{"formula": "W2SnS3Se3", "sg": "Cm, No. 8", "case": "+1.6% biaxial strain in (001), no Poisson relaxation", "xc": "r²SCAN50", "computed E_g [eV]": 2.42}
{"formula": "BiSbTe3", "sg": "P2/m, No. 10", "case": "at 1 gigapascals", "xc": "HSE06+D3(BJ)", "V/N [Å³/atom]": 30.7}